DFT results

At the r2SCAN meta-GGA level, MgInGaF6 (P312) shows a bulk-to-shear modulus ratio of 2.79, a longitudinal speed of sound of 4.03 km/s, a shear-wave speed c_s of 1.99 km/s, an average elastic wave velocity v_m of 2.23 km/s, a Debye temperature (Θ_D) of 265 K and a glass limit of κ_lat of 0.71 W/m·K.

At the r2SCAN meta-GGA level, YbGa (Pm-3m) (remark: metallic, and in good metals electrons carry most of the heat) shows a bulk-to-shear modulus ratio of 1.70, a longitudinal speed of sound of 3.31 km/s, a shear-wave speed c_s of 1.90 km/s, an average elastic wave velocity v_m of 2.11 km/s, a Debye temperature (Θ_D) of 222 K and a glass limit of κ_lat of 0.49 W/m·K.

According to r2SCAN+rVV10, La6P2TeS3 (C2/m) (remark: metallic, and in good metals electrons carry most of the heat) has a bulk-to-shear modulus ratio of 1.81, a longitudinal speed of sound of 4.89 km/s, a shear-wave speed c_s of 2.76 km/s, an average elastic wave velocity v_m of 3.07 km/s, a Debye temperature (Θ_D) of 303 K and a glass limit of κ_lat of 0.64 W/m·K.

At the r2SCAN meta-GGA level, Cr2NiIr2 (C2/m) (remark: metallic, and in good metals electrons carry most of the heat) shows a bulk-to-shear modulus ratio of 1.73, a longitudinal speed of sound of 5.25 km/s, a shear-wave speed c_s of 3.00 km/s, an average elastic wave velocity v_m of 3.33 km/s, a Debye temperature (Θ_D) of 422 K and a glass limit of κ_lat of 1.1 W/m·K.

At the r2SCAN meta-GGA level, CaIr2GaGe (P4/nmm) (remark: metallic, and in good metals electrons carry most of the heat) shows a bulk-to-shear modulus ratio of 3.04, a longitudinal speed of sound of 4.47 km/s, a shear-wave speed c_s of 2.14 km/s, an average elastic wave velocity v_m of 2.40 km/s, a Debye temperature (Θ_D) of 273 K and a glass limit of κ_lat of 0.71 W/m·K.

At the r2SCAN meta-GGA level, Sc2VRh5B2 (P4/mbm) (remark: metallic, and in good metals electrons carry most of the heat) shows a bulk-to-shear modulus ratio of 2.21, a longitudinal speed of sound of 6.33 km/s, a shear-wave speed c_s of 3.36 km/s, an average elastic wave velocity v_m of 3.76 km/s, a Debye temperature (Θ_D) of 473 K and a glass limit of κ_lat of 1.3 W/m·K.

At the r2SCAN meta-GGA level, Am6ZrO12 (R-3) (remark: metallic, and in good metals electrons carry most of the heat) shows a bulk-to-shear modulus ratio of 2.41, a longitudinal speed of sound of 4.86 km/s, a shear-wave speed c_s of 2.51 km/s, an average elastic wave velocity v_m of 2.81 km/s, a Debye temperature (Θ_D) of 342 K and a glass limit of κ_lat of 0.92 W/m·K.

According to r2SCAN meta-GGA, Sr3GaRhO6 (R-3c) has a bulk-to-shear modulus ratio of 1.89, a longitudinal speed of sound of 5.96 km/s, a shear-wave speed c_s of 3.32 km/s, an average elastic wave velocity v_m of 3.70 km/s, a Debye temperature (Θ_D) of 465 K and a glass limit of κ_lat of 1.3 W/m·K.

At the r2SCAN meta-GGA level, monoclinic Ga2S3 shows a bulk-to-shear modulus ratio of 1.42, a longitudinal speed of sound of 4.53 km/s, a shear-wave speed c_s of 2.73 km/s, an average elastic wave velocity v_m of 3.02 km/s, a Debye temperature (Θ_D) of 321 K and a glass limit of κ_lat of 0.71 W/m·K.

At the r2SCAN meta-GGA level, Gd3Y13O24 (C2) shows a bulk-to-shear modulus ratio of 2.28, a longitudinal speed of sound of 6.49 km/s, a shear-wave speed c_s of 3.41 km/s, an average elastic wave velocity v_m of 3.82 km/s, a Debye temperature (Θ_D) of 460 K and a glass limit of κ_lat of 1.2 W/m·K.

At the r2SCAN meta-GGA level, NiTiS2 (Pnma) shows a bulk-to-shear modulus ratio of 1.63, a longitudinal speed of sound of 6.53 km/s, a shear-wave speed c_s of 3.80 km/s, an average elastic wave velocity v_m of 4.21 km/s, a Debye temperature (Θ_D) of 505 K and a glass limit of κ_lat of 1.3 W/m·K.

According to r2SCAN meta-GGA, TaMnRhPt (Pmmm) (remark: metallic, and in good metals electrons carry most of the heat) has a bulk-to-shear modulus ratio of 2.17, a longitudinal speed of sound of 4.95 km/s, a shear-wave speed c_s of 2.65 km/s, an average elastic wave velocity v_m of 2.96 km/s, a Debye temperature (Θ_D) of 358 K and a glass limit of κ_lat of 0.94 W/m·K.